Calculations on a (100)-oriented surface of Co2Pt2Ni7 (space group C2/m) (film 11.4 angstroms in thickness) with HSE06 hybrid DFT (remark: doubtful: it includes the strain energy of another functional's geometry) yield a surface energy σ of 1.6 J m⁻². Calculations on the (110) surface of Ag3Cu (space group P4/mmm) (4.0 Å film) with WC yield a surface energy σ of 1.4 J m⁻². Calculations on the (100) surface of Ba2Ca2SbBiS (space group I4mm) (7.8 Å film) with rev-vdW-DF2 (remark: doubtful: it includes the strain energy of another functional's geometry) yield a surface energy σ of 0.8 J m⁻². With r2SCAN meta-GGA, we obtain for a (010)-oriented surface of FeCo6Ga3 (space group P21/m) (film 6.0 angstroms in thickness) a surface energy σ of 1.9 J m⁻². With optPBE-vdW, we obtain for a (001)-oriented surface of Sr2Pd (space group Pnma) (film 19.3 angstroms in thickness) (remark: doubtful: it includes the strain energy of another functional's geometry) a surface energy σ of 0.5 J m⁻². With HSE06 hybrid DFT, we obtain for a (010)-oriented surface of BaAg2VS4 (space group I222) (film 10.5 angstroms in thickness) (remark: doubtful: it includes the strain energy of another functional's geometry) a surface energy σ of 0.2 J m⁻². With r2SCAN meta-GGA, we obtain for a (001)-oriented surface of AgBS2 (space group C2/c) (film 4.6 angstroms in thickness) a surface energy σ of 0.3 J m⁻². With DFT-LDA, we obtain for the (100) surface of Cd5SSe4 (space group Immm) (7.9 Å film) (remark: doubtful: it includes the strain energy of another functional's geometry) a surface energy σ of 0.6 J m⁻².